DFT results

amorphous In-Ga-Zn-O (In:Ga:Zn = 2:3:1), O atom (bonded to 2 In and 1 Zn at 1.85 to 2.16 Å), defect-free, melt-quenched sample 6 / r2SCAN meta-GGA (remark: such values missed their lab check; a learned potential made the glass) / quadrupole coupling C_Q of ¹⁷O: 5.15 MHz / field-gradient asymmetry η: 0.85
amorphous Ga-Zn oxide (Ga:Zn = 5:1), O atom (bonded to 3 Ga; 2.58 Å from the defect) at interstitial H (charge -1; as a hydroxyl; nearest metals Ga at 2.4 Å, Ga at 2.5 Å, Ga at 2.9 Å, Ga at 3.0 Å and Ga at 3.2 Å) / LAK on r²SCAN geometries (remark: such values missed their lab check; a learned potential made the glass; metals trap two of the electrons; includes a lasting rearrangement of the glass) / quadrupole coupling C_Q of ¹⁷O: 3.04 MHz
amorphous In-Ga-Zn-O (In:Ga:Zn = 1:2:1), O atom (bonded to 2 In and 2 Ga; 3.52 Å from the defect) at an O vacancy holding one H (charge -1; as H on metal; the missing O was bonded to 2 In, 1 Ga and 1 Zn; nearest metals Zn at 1.9 Å, In at 2.3 Å, In at 2.3 Å, Ga at 2.5 Å and In at 3.4 Å) / r2SCAN meta-GGA (remark: such values missed their lab check; a learned potential made the glass; it may ionize in a larger cell; metals trap two of the electrons, and in HSE06 such forms are almost never as stable as charge +1) / quadrupole coupling C_Q of ¹⁷O: 2.20 MHz / field-gradient asymmetry η: 0.55
amorphous In-Zn-O with In:Zn = 1:2, O atom (bonded to 1 In and 3 Zn; 3.59 Å from the defect) at an O vacancy (charge +2; the missing O was bonded to 1 In and 3 Zn; nearest metals Zn at 1.8 Å, In at 2.5 Å, Zn at 2.5 Å, Zn at 2.6 Å and In at 3.3 Å) / LAK on r²SCAN geometries (remark: such values missed their lab check; a learned potential made the glass; includes a lasting rearrangement of the glass) / quadrupole coupling C_Q of ¹⁷O: 1.78 MHz